Simulation summary

beta′-molybdenum trioxide, (001)-oriented surface / r2SCAN+U / surface energy: 0.29 J/m^2